[GGA-PBEsol] BrCo2K5S4 in I4mm: magnetic moment = 0.00 μ_B/atom
[GGA-PBEsol] CaCuRuSi2 in C2: density of electronic states g(E) within roughly 0.4 eV on either side of the Fermi level = 0.469 states/eV per atom, energy relative to the I-4m2 ordering = -32.84 meV atom⁻¹
[DFT-LDA] Al4Cu5Ga in P4/mmm (remark: doubtful: it includes the strain energy of another functional's geometry): ΔE_f = -0.13 eV atom⁻¹
[CHGNet 0.3.0 (machine-learned potential)] Pt3Sb4Sr2Zr in P-4m2, +2.4% (001) biaxial strain (remark: doubtful: it relaxed to a cell whose proportions differ from the given one's by over 8%): strain energy E_s = 4.905 meV atom⁻¹, average in-plane normal stress (+ tensile, − compressive) = 1.278 GPa
[r²SCAN] CuGe2PdSr in I-4m2: density of electronic states g(E) within roughly 0.2 eV on either side of the Fermi level = 0.450 states/eV per atom
[GGA-PBEsol] Ti5Ge in P-62m: mean atomic volume = 16.0 A^3/atom
[r²SCAN] PtRhScSn in I-4m2: lattice parameter a = 4.223 Å, c-axis length = 7.597 Å, density ρ = 11.32 g cm⁻³, mean nearest-neighbor separation = 2.840 Å, shortest Sc–X distance (X in the first shell) = 2.840 Å, longest Sc–X distance (X = first-shell neighbor) = 2.986 Å
[r²SCAN+rVV10] C2H8CaN2O4Te2 in P2_1/c, external pressure of 8 GPa: density ρ = 3.485 g cm⁻³, mean nearest-neighbor separation = 1.194 Å, average distance from the Ca site to its 6 nearest neighbors = 2.399 Å